First-principles data

Calculations on tetragonal dimolybdenum nitride (+0.8% uniaxial deformation along [110]) with r2SCAN yield a mean density of states in a window of roughly ±0.2 eV centred on EF of 0.667 states/eV per atom, a strain-induced change in total energy of 0.917 meV atom⁻¹ and a σ (uniaxial, tension positive) of 3.181 GPa.

With r2SCAN+rVV10, we obtain for Cu3BiTe4 (P-43m) a mean density of states in a window of roughly ±0.2 eV centred on EF of 0.563 states/eV per atom.

Calculations on TaTi2SiC4 (P3m1) (-4.5% biaxial strain in the (10-10) plane) with HSE06 yield a mean density of states in a window of roughly ±0.2 eV centred on EF of 0.183 states/eV per atom, a strain-induced change in total energy of 54.86 meV atom⁻¹ and a half-trace of the in-plane stress tensor (compression negative) of -15.67 GPa.

Calculations on Mn2SnPb3 (Fmm2) with r2SCAN yield a mean density of states in a window of roughly ±0.2 eV centred on EF of 0.707 states/eV per atom, a spin polarization P close to the Fermi level of -38.91 % and a max. atomic spin moment ms of 3.678 μ_B.